DFT results

With harmonic transition-state theory on rev-vdW-DF2, we obtain for the reaction Rh(hfac)(CO)2* → Rh(CO)2* + hfac* on Rh(111) precovered with 2.5 CH3 per nm² (1.57 nm² cell, hfac: hexafluoroacetylacetonate) (remark: this method missed its lab check on clean surfaces' barriers; the barrier may be too high, as the path starts above the reactants' lowest state; the search may have missed a lower arrangement of the layer; may be too fast, as any rise to the separated fragments isn't counted) a log10 of the forward rate constant in s⁻¹ (200 °C) of 3.5, a log10 of the forward rate constant in s⁻¹ (300 °C) of 5.3, a log10 of the forward rate constant in s⁻¹ (400 °C) of 6.6 and a log10 of the reaction probability per collision from the gas (300 °C, if the layer doesn't block it) of 0.0.

Calculations on dissociation of adsorbed cyclo[CH2CH2CHCHCH2CHCHCH] into cyclo[CCHCH2CH2CHCHCH2CH]* and H* on Pt(111) with harmonic transition-state theory on RPBE//rev-vdW-DF2 yield a log10 of the forward rate constant in s⁻¹ (200 °C) of 6.4, a log10 of the forward rate constant in s⁻¹ (300 °C) of 7.6, a log10 of the forward rate constant in s⁻¹ (400 °C) of 8.5 and a log10 of the backward rate constant in s⁻¹ (300 °C, per site at unit coverages) of 7.4.

With harmonic transition-state theory on r2SCAN+rVV10//rev-vdW-DF2, we obtain for the reaction Ni(tmeda)Cl* + Al(CH3)2Cl2* → Ni(tmeda)(CH3)Cl* + Al(CH3)Cl2* on Al-terminated NiAl(100) (tmeda: tetramethylethylenediamine) (remark: the same calculation in rev-vdW-DF2 missed its lab check on barriers) a log10 of the forward rate constant in s⁻¹ (200 °C, per site at unit coverages) of -6.3, a log10 of the forward rate constant in s⁻¹ (300 °C, per site at unit coverages) of -3.1 and a log10 of the forward rate constant in s⁻¹ (400 °C, per site at unit coverages) of -0.9.

Calculations on SiH3CH3* → SiH2CH3* + H* on Cl-precovered, Si-terminated NiSi2(111) (9.5 Cl/nm²) (1.15 nm² cell) with harmonic transition-state theory on optB88-vdW//rev-vdW-DF2 (remark: the same calculation in rev-vdW-DF2 missed its lab check on clean surfaces' barriers; the surface itself rearranges; the layer rearranges into a higher form than its reference, and a lower one may exist) yield a log10 of the forward rate constant in s⁻¹ (200 °C) of -7.2, a log10 of the forward rate constant in s⁻¹ (300 °C) of -4.0, a log10 of the forward rate constant in s⁻¹ (400 °C) of -1.8, a log10 of the backward rate constant in s⁻¹ (300 °C, per site at unit coverages) of 4.5 and a log10 of the reaction probability per collision from the gas (300 °C, if the layer doesn't block it) of -16.1.

With harmonic transition-state theory on rev-vdW-DF2, we obtain for (CH3)3CNH2* → CH3C(CH2)(CH3)NH2* + H* on Ru(0001) at a precoverage of 1.3 COD per nm² (1.59 nm² cell, cod: 1,5-cyclooctadiene) (remark: this method missed its lab check on clean surfaces' barriers; may be too fast, as any rise to the separated fragments isn't counted) a log10 of the forward rate constant in s⁻¹ (200 °C) of 6.7, a log10 of the forward rate constant in s⁻¹ (300 °C) of 7.7 and a log10 of the forward rate constant in s⁻¹ (400 °C) of 8.5.

With harmonic transition-state theory on optB88-vdW//rev-vdW-DF2, we obtain for P loss from adsorbed MoP(PF3)3 to give Mo(PF3)3* and P* on β-Mo2N(001) with Mo/N termination (remark: the same calculation in rev-vdW-DF2 missed its lab check on barriers; the program warned about an electronic state; no saddle was found on the path) a log10 of the forward rate constant in s⁻¹ (200 °C) of 10.2, a log10 of the forward rate constant in s⁻¹ (300 °C) of 10.6, a log10 of the forward rate constant in s⁻¹ (400 °C) of 10.8 and a log10 of the backward rate constant in s⁻¹ (300 °C, per site at unit coverages) of 11.0.

Calculations on the reaction ZrCpCl3* + SiI3* → ZrCpCl2* + SiClI3* on Si-terminated ZrSi2(021) (axes c < a < b) with harmonic transition-state theory on RPBE//rev-vdW-DF2 (remark: the saddle has no imaginary mode on a rigid slab; close to its periodic image, so may depend on the cell's size; a lower path, on which other bonds change too, may exist) yield a log10 of the forward rate constant in s⁻¹ (200 °C, per site at unit coverages) of -2.1, a log10 of the forward rate constant in s⁻¹ (300 °C, per site at unit coverages) of 0.4, a log10 of the forward rate constant in s⁻¹ (400 °C, per site at unit coverages) of 2.0 and a log10 of the backward rate constant in s⁻¹ (300 °C, per site at unit coverages) of 6.1.

With harmonic transition-state theory on rev-vdW-DF2, we obtain for the reaction CCCH2CC(O)O* → CCH2CC(O)O* + C* on Ir(100) (remark: this method missed its lab check on barriers) a log10 of the forward rate constant in s⁻¹ (200 °C) of 4.7, a log10 of the forward rate constant in s⁻¹ (300 °C) of 6.2, a log10 of the forward rate constant in s⁻¹ (400 °C) of 7.2 and a log10 of the backward rate constant in s⁻¹ (300 °C, per site at unit coverages) of 0.9.

With harmonic transition-state theory on RPBE//rev-vdW-DF2, we obtain for Mo((CH3)3CN)2(N(CH3)2)2* dissociating to Mo((CH3)3CN)(N(CH3)2)2* + (CH3)3CN* on Mo(110) with θ(Al) = 14.3 nm⁻² (1.75 nm² cell) (remark: the saddle has no imaginary mode on a rigid slab; may be too fast, as any rise to the separated fragments isn't counted; the reactant is unbound in this method, so this means little) a log10 of the forward rate constant in s⁻¹ (200 °C) of 4.7, a log10 of the forward rate constant in s⁻¹ (300 °C) of 6.0 and a log10 of the forward rate constant in s⁻¹ (400 °C) of 6.9.

Calculations on the reaction Al(CH3)2Cl* + ZrF4* → Al(CH3)2ClF* + ZrF3* on D0₂₃-structured ZrAl3(110) with Al termination with harmonic transition-state theory on optB88-vdW//rev-vdW-DF2 (remark: the same calculation in rev-vdW-DF2 missed its lab check on barriers; only an estimate, as no saddle converged; further bonds break past the saddle) yield a log10 of the forward rate constant in s⁻¹ (200 °C, per site at unit coverages) of -1.1, a log10 of the forward rate constant in s⁻¹ (300 °C, per site at unit coverages) of 1.5, a log10 of the forward rate constant in s⁻¹ (400 °C, per site at unit coverages) of 3.3 and a log10 of the backward rate constant in s⁻¹ (300 °C, per site at unit coverages) of 4.3.

Calculations on SiH4* dissociation to SiH3* + H* on the (111) face of Si-terminated CoSi2 carrying 1.3 ⁱPr-amd per nm² (1.49 nm² cell, iPr-amd: N,N'-diisopropylacetamidinate) with harmonic transition-state theory on r2SCAN+rVV10//rev-vdW-DF2 (remark: the same calculation in rev-vdW-DF2 missed its lab check on clean surfaces' barriers) yield a log10 of the forward rate constant in s⁻¹ (200 °C) of 7.7, a log10 of the forward rate constant in s⁻¹ (300 °C) of 8.4, a log10 of the forward rate constant in s⁻¹ (400 °C) of 8.8, a log10 of the backward rate constant in s⁻¹ (300 °C, per site at unit coverages) of -0.4 and a log10 of the reaction probability per collision from the gas (300 °C, if the layer doesn't block it) of -3.6.

Calculations on the surface reaction between WCl6* and AlH3* giving WCl5* and AlH3Cl* on tungsten (110) with harmonic transition-state theory on optB88-vdW//rev-vdW-DF2 (remark: the same calculation in rev-vdW-DF2 missed its lab check on barriers; close to its periodic image, so may depend on the cell's size; the path may rise further; only an estimate, as no saddle converged; further bonds break past the saddle) yield a log10 of the forward rate constant in s⁻¹ (200 °C, per site at unit coverages) of 6.1, a log10 of the forward rate constant in s⁻¹ (300 °C, per site at unit coverages) of 7.0, a log10 of the forward rate constant in s⁻¹ (400 °C, per site at unit coverages) of 7.6 and a log10 of the backward rate constant in s⁻¹ (300 °C, per site at unit coverages) of -24.9.

With harmonic transition-state theory on rev-vdW-DF2, we obtain for the reaction Al(iPr-amd)(CH3)* → Al(iPr-amd)* + CH3* on Al/Cu-terminated η2-CuAl(001) (axes b < c < a) (iPr-amd: N,N'-diisopropylacetamidinate) (remark: this method missed its lab check on barriers; the barrier may be far too high, as the path may not begin at the reactant's lowest pose) a log10 of the forward rate constant in s⁻¹ (200 °C) of 3.1, a log10 of the forward rate constant in s⁻¹ (300 °C) of 5.4, a log10 of the forward rate constant in s⁻¹ (400 °C) of 7.0 and a log10 of the backward rate constant in s⁻¹ (300 °C, per site at unit coverages) of 8.7.

With harmonic transition-state theory on rev-vdW-DF2, we obtain for the reaction SiBrI2* → SiBrI* + I* on Sc/Si-terminated ScSi(010) (axes c < a < b) (remark: this method missed its lab check on barriers; further bonds break past the saddle) a log10 of the forward rate constant in s⁻¹ (200 °C) of 12.0, a log10 of the forward rate constant in s⁻¹ (300 °C) of 12.0, a log10 of the forward rate constant in s⁻¹ (400 °C) of 12.1 and a log10 of the backward rate constant in s⁻¹ (300 °C, per site at unit coverages) of 3.0.

Calculations on MoF6* → MoF5* + F* on Mo-precovered, Si-terminated Mo3Si(110) (17.7 Mo/nm²) (1.35 nm² cell) with harmonic transition-state theory on optB88-vdW//rev-vdW-DF2 (remark: the same calculation in rev-vdW-DF2 missed its lab check on clean surfaces' barriers; it may split as it lands; no saddle, as the path falls straight to the products; may be too fast, as any rise to the separated fragments isn't counted) yield a log10 of the forward rate constant in s⁻¹ (200 °C) of 12.4, a log10 of the forward rate constant in s⁻¹ (300 °C) of 12.4 and a log10 of the forward rate constant in s⁻¹ (400 °C) of 12.4.

Calculations on the reaction SiHCl2* → SiHCl* + Cl* on Si-terminated tetragonal MoSi2(112) with harmonic transition-state theory on RPBE//rev-vdW-DF2 (remark: no saddle, as the path falls straight to the products) yield a log10 of the forward rate constant in s⁻¹ (200 °C) of 6.9, a log10 of the forward rate constant in s⁻¹ (300 °C) of 7.8, a log10 of the forward rate constant in s⁻¹ (400 °C) of 8.4 and a log10 of the backward rate constant in s⁻¹ (300 °C, per site at unit coverages) of 5.6.